Simulation summary

When ordered PbHf0.5Ti0.5O3 (P4mm, No. 99) is calculated with rSCAN (remark: doubtful), the electron effective mass m* is 1.05 mₑ.
When kyawthuite (bismuth antimonate) ((001)-plane biaxial strain: +2%, cell clamped out of plane) is calculated with DFT-PBEsol, the lowest zone-center optical phonon frequency (negative if imaginary) is 46.22 cm^-1, the average high-frequency dielectric constant is 5.617 and the mean long-wavelength refractive index is 2.370.
We ran DFT-PBEsol on ruthenium cobalt nickel silicide (RuCo2NiSi8) (Cmmm, No. 65) and found that its d_max from Si to its first coordination shell is 2.963 angstrom.
When ordered Sn0.5Ge2.5N4 (Pm, No. 6) (shear strain of +5.4% between the [001] and [010] directions) is calculated with B3LYP, the calculated minimum direct energy gap is 3.409 eV.
We ran DFT-PBE on sodium ruthenium oxide (NaRuO2) (R-3m, No. 166) (uniaxial strain ∥ [0001]: -3%) (remark: without LO-TO splitting) and found that its highest phonon wavenumber at q = 0 (without LO–TO splitting) is 443 cm^-1.
We ran DFT-r2SCAN on mercury bismuth bromide (Hg2BiBr) (R-3m, No. 166) (at 6 GPa) and found that its V/N is 26.6 Å^3/atom.
We ran SevenNet-0 (machine-learned potential) on strontium hafnium ruthenium oxide (Sr2HfRuO6) (P4/mmm, No. 123) (remark: without LO-TO splitting) and found that its highest phonon wavenumber at q = 0 (without LO–TO splitting) is 703 cm^-1.
When Rb2TaNbO6 (Pmm2) is calculated with DFT-PBE (remark: doubtful: it includes the strain energy of another functional's geometry), the ΔHf is -2.53 eV atom⁻¹.
When Sb2Se3 (antimony(III) selenide) (Pnma, No. 62) is calculated with PET-MAD-S 1.6+D3(BJ) (machine-learned potential), the ΔHf is -0.29 eV atom⁻¹. Measurements on it find a formation enthalpy of -30.5 kcal/mol (298 K, high-temperature calorimetry).
We ran DFT (LDA) on AlTaCo6 (P4/mmm) and found that its ΔHf is -0.29 eV atom⁻¹.
We ran DFT-r2SCAN on Sn3Ge4SeTe6 (Cm, No. 8) (ε_biax = -1% in the (001) plane) and found that its d_max from Se to its first coordination shell is 3.317 angstrom and its lattice strain Δd/d0 of the (001) planes is 0.967 %.
When GdOF (R-3m) is calculated with DFT-r2SCAN, the magnetization M is 2.33 μB per atom.
When ordered BaZr0.5Ti0.5O3 (P4/mmm, No. 123) (uniaxial strain ∥ [001]: +3%) is calculated with DFT-r2SCAN, the energy relative to the unstrained structure is 9.584 meV/atom and the stress along the uniaxial loading direction (positive for tension) is 7.097 GPa.
We ran DFT-PBE on cubic lead titanium oxide (Pm-3m, No. 221) and found that its Voigt–Reuss–Hill shear modulus is 91.02 GPa, its Young's modulus (Voigt–Reuss–Hill average) is 232.3 GPa, its elastic modulus C11 is 282.5 GPa, its elastic modulus C12 is 118.1 GPa and its elastic modulus C44 is 97.45 GPa. In the lab, PbTiO3 (Pm-3m) shows a C11 of 234 GPa (cubic paraelectric, 783 K) and a C44 of 62 GPa (cubic paraelectric, 783 K). In the lab, PbTiO3 (P4mm) shows a Young's modulus of 81 GPa (298 K).
We ran DFT-PBE on hafnium niobium nitride (HfNbN2) (Pmmn, No. 59) and found that its N(E) within ~0.4 eV of EF is 0.339 states/eV per atom and its relative energy E_rel (reference: P-6m2 ordering) is -21.99 meV/atom.
When ordered MoS0.25Se1.75 (P3m1, No. 156) (ε_biax = -0.8% in the (0001) plane) is calculated with optB88-vdW, the calculated minimum direct energy gap is 1.055 eV.